First-principles data

Crystal, Case, Method, Remark, Result
amorphous InGaZnO4 with a low mass density of 4.75 g cm⁻³, "H atom (neighbours Ga at 1.61 Å (which has 3 O), Ga at 1.91 Å (4 O); nearest O at 2.31 and 2.47 Å) at an O vacancy with one H 4.1 Å away (charge 0; as H on metal; the missing O was bonded to 1 In and 2 Ga; the metals nearest to the vacant site are In at 1.7 Å, Ga at 2.3 Å, Zn at 2.3 Å, Zn at 3.8 Å and Ga at 3.8 Å)", HSE06 on r2SCAN geometries, a learned potential made the glass; this form is never the stable one in HSE06, s-projected atomic spin population (PAW sphere) 0.003 electrons
amorphous oxide of In and Ga in the atomic ratio 1:2, "O atom (neighbours Ga at 1.80 Å (which has 3 O), Ga at 1.89 Å (4 O); 1.94 Å from the defect) at an O vacancy with one H 3.7 Å away (charge 0; as H on metal; the missing O was bonded to 3 Ga; the metals nearest to the vacant site are Ga at 1.8 Å, Ga at 1.9 Å, In at 2.7 Å, Ga at 2.9 Å and Ga at 3.8 Å)", HSE06 on r2SCAN geometries, a learned potential made the glass; this form is never the stable one in HSE06, s-projected atomic spin population (PAW sphere) 0.010 electrons; on-site p spin magnetisation within the PAW radius 0.046 electrons
amorphous oxide with a metal composition of In:Ga:Zn = 1:4:1, "Ga atom (neighbours O at 1.88, 1.90 and 1.90 Å; nearest metal Ga at 2.66 Å; 1.44 Å from the defect) at an O vacancy with one H 3.0 Å away (charge 0; as a hydroxyl; the missing O was bonded to 1 In and 2 Ga; the metals nearest to the vacant site are Ga at 1.4 Å, In at 1.7 Å, Ga at 1.7 Å, Ga at 3.3 Å and Ga at 3.4 Å)", HSE06 on r2SCAN geometries, a learned potential made the glass; it may ionize in a larger cell, s-projected atomic spin population (PAW sphere) -0.009 electrons; on-site p spin magnetisation within the PAW radius 0.017 electrons; l = 2 spin population in the atom's PAW augmentation sphere 0.021 electrons
amorphous oxide with a metal composition of In:Ga:Zn = 1:1:2, "In atom (neighbours O at 2.02, 2.11, 2.20, 2.26 and 2.28 Å; nearest metal Zn at 2.96 Å; 2.24 Å from the defect) at an O vacancy with one H 2.1 Å away (charge 0; as H on metal; the missing O was bonded to 1 In, 1 Ga and 2 Zn; the metals nearest to the vacant site are Zn at 1.6 Å, Zn at 1.9 Å, In at 2.2 Å, Ga at 3.0 Å and Ga at 3.5 Å)", HSE06 on r2SCAN geometries, a learned potential made the glass; it may ionize in a larger cell; this form is never the stable one in HSE06, s-projected atomic spin population (PAW sphere) 0.008 electrons; on-site p spin magnetisation within the PAW radius 0.011 electrons; l = 2 spin population in the atom's PAW augmentation sphere 0.007 electrons
amorphous oxide with a metal composition of In:Ga:Zn = 1:3:6, "H atom (neighbours Ga at 1.55 Å (which has 3 O); nearest O at 2.40 and 2.58 Å) at an O vacancy holding one H (charge 0; as H on metal; the missing O was bonded to 2 Ga and 1 Zn; nearest metals Ga at 1.7 Å, Zn at 2.0 Å, Ga at 2.3 Å, Zn at 3.2 Å and Ga at 3.3 Å)", LAK on r2SCAN geometries, a learned potential made the glass; this form is never the stable one in HSE06, s-projected atomic spin population (PAW sphere) 0.001 electrons
amorphous In-Ga-Zn oxide (In:Ga:Zn = 1:3:2), "O atom (neighbours Ga at 1.86 Å (which has 4 O), Ga at 1.96 Å (5 O), Ga at 1.98 Å (4 O); 5.26 Å from the defect) at an O vacancy (charge +1; the missing O was bonded to 3 Ga; nearest metals Ga at 2.1 Å, Ga at 2.5 Å, Ga at 2.6 Å, Zn at 2.7 Å and Ga at 3.5 Å)", HSE06 on r2SCAN geometries, a learned potential made the glass; this form is never the stable one in HSE06, s-projected atomic spin population (PAW sphere) 0.010 electrons; on-site p spin magnetisation within the PAW radius 0.094 electrons
amorphous oxide of Ga and Zn in the atomic ratio 1:5, "O atom (neighbours Zn at 1.96 Å (which has 3 O), Zn at 1.99 Å (4 O), Zn at 2.00 Å (4 O), Zn at 2.01 Å (4 O); 2.19 Å from the defect) at an O vacancy holding one H (charge 0; as H on metal; the missing O was bonded to 4 Zn; nearest metals Zn at 1.8 Å, Zn at 1.9 Å, Zn at 2.1 Å, Zn at 2.4 Å and Zn at 3.6 Å)", r2SCAN, a learned potential made the glass; this form is never the stable one in HSE06, s-projected atomic spin population (PAW sphere) 0.008 electrons; on-site p spin magnetisation within the PAW radius 0.058 electrons
amorphous oxide with a metal composition of In:Ga:Zn = 1:2:1, "Zn atom (neighbours O at 1.92, 1.95, 1.98 and 2.09 Å; nearest metal Ga at 3.07 Å; 2.68 Å from the defect) at an O vacancy with one H 3.4 Å away (charge 0; as H on metal; the missing O was bonded to 1 In, 2 Ga and 1 Zn; the metals nearest to the vacant site are In at 1.8 Å, Zn at 2.0 Å, Ga at 2.5 Å, Ga at 3.2 Å and Ga at 3.3 Å)", HSE06 on r2SCAN geometries, a learned potential made the glass; this form is never the stable one in HSE06, s-projected atomic spin population (PAW sphere) 0.003 electrons; on-site p spin magnetisation within the PAW radius 0.004 electrons; l = 2 spin population in the atom's PAW augmentation sphere 0.002 electrons
amorphous Ga-Zn oxide (Ga:Zn = 2:1), "O atom (neighbours Ga at 1.86 Å (which has 4 O), Ga at 1.89 Å (4 O), Ga at 2.00 Å (4 O); 2.62 Å from the defect) at an O vacancy (charge +1; the missing O was bonded to 2 Ga and 1 Zn; nearest metals Ga at 1.6 Å, Zn at 1.8 Å, Ga at 3.1 Å, Zn at 3.3 Å and Ga at 3.5 Å)", r2SCAN, a learned potential made the glass; this form is never the stable one in HSE06, s-projected atomic spin population (PAW sphere) 0.009 electrons; on-site p spin magnetisation within the PAW radius 0.034 electrons